DFT results

formula & space group & system & method & remark & result & lab value \\
\hline
C₂Ge₄PbSi₄Sn & Cm, no. 8 & - & r2SCAN+SOC & doubtful: it includes the strain energy of another functional's geometry & mixing energy relative to SnSi₂CGe₂ and PbSi₂CGe₂ in the P3m1 structure -1.955 meV/atom & - \\
Ag₃F₇Ti & R3m, no. 160 & - & DFT (PBEsol) & - & compression modulus 73 GPa & - \\
Cd₂MgSeTe₂ & Imm2, no. 44 & - & DFT (PBEsol) & - & mean atomic volume 32 Å^3/atom & - \\
BiGeSeTe₂ & C2, no. 5 & (001) plane strained biaxially by +1% & rVV10 & - & mean atomic volume 33 Å^3/atom & - \\
Cl₆NaRbTe & P312, no. 149 & uniaxial strain ε = -2.4% along [1-100] & DFT (PBEsol) & - & minimum optical phonon frequency ω_min at the Γ point (imaginary modes negative) 17.71 cm-1; ε∞ (isotropic average) 2.897; n∞ (orientational average) 1.702 & - \\
Cd₂MgSe₄Zn & Pmm2, no. 25 & - & DFT (PBEsol) & - & compression modulus 53 GPa & - \\
cinnabar-type mercury selenide & - & (11-20) plane strained biaxially by +3% & HSE06+D3(BJ) & - & calculated lowest direct band-gap energy E_dir 1.427 eV; ΔE vs. the undeformed cell 8.469 meV/atom; average in-plane normal stress (+ tensile, − compressive) 1.659 GPa & unstrained HgSe (F-43m): band gap 0.0 eV (zero-gap material) \\
C₃IN & P2₁/m, no. 11 & - & r2SCAN+D3(BJ) & - & mean atomic volume 21 Å^3/atom & - \\